First-principles data

We ran binary-encounter-Bethe (BEB) theory on G0W0 levels//ωB97X-D3(BJ) on gaseous c-C5F10 (name: decafluorocyclopentane) (remark: not checked against measurements) and found that its electron-impact ionization rate coefficient (Maxwellian electrons, kT = 2 eV) is 3.5e-17 m³/s, its electron-impact ionization rate coefficient (Maxwellian electrons, kT = 3 eV) is 6.1e-16 m³/s, its electron-impact ionization rate coefficient (Maxwellian electrons, kT = 5 eV) is 7.6e-15 m³/s and its electron-impact ionization rate coefficient (Maxwellian electrons, kT = 10 eV) is 6.7e-14 m³/s.
We ran binary-encounter-Bethe (BEB) theory on G0W0 levels//ωB97X-D3(BJ) on gaseous ZrMeCl2 (name: dichloro(methyl)zirconium) (remark: not checked against measurements) and found that its electron-impact ionization rate coefficient (Maxwellian electrons, kT = 2 eV) is 5.7e-16 m³/s, its electron-impact ionization rate coefficient (Maxwellian electrons, kT = 3 eV) is 4.1e-15 m³/s, its electron-impact ionization rate coefficient (Maxwellian electrons, kT = 5 eV) is 2.4e-14 m³/s and its electron-impact ionization rate coefficient (Maxwellian electrons, kT = 10 eV) is 1.2e-13 m³/s.
When gaseous BMe(NMe3) (name: methyl(trimethylamine)boron) is calculated with binary-encounter-Bethe (BEB) theory on G0W0 levels//ωB97X-D3(BJ) (remark: not checked against measurements), the electron-impact ionization rate coefficient (Maxwellian electrons, kT = 2 eV) is 2.6e-15 m³/s, the electron-impact ionization rate coefficient (Maxwellian electrons, kT = 3 eV) is 1e-14 m³/s, the electron-impact ionization rate coefficient (Maxwellian electrons, kT = 5 eV) is 3.9e-14 m³/s and the electron-impact ionization rate coefficient (Maxwellian electrons, kT = 10 eV) is 1.5e-13 m³/s.
We ran binary-encounter-Bethe (BEB) theory on G0W0 levels//ωB97X-D3(BJ) on gaseous TaFCl3 (name: trichlorofluorotantalum) (remark: not checked against measurements) and found that its electron-impact ionization rate coefficient (Maxwellian electrons, kT = 2 eV) is 3.8e-16 m³/s, its electron-impact ionization rate coefficient (Maxwellian electrons, kT = 3 eV) is 3e-15 m³/s, its electron-impact ionization rate coefficient (Maxwellian electrons, kT = 5 eV) is 2e-14 m³/s and its electron-impact ionization rate coefficient (Maxwellian electrons, kT = 10 eV) is 1.1e-13 m³/s.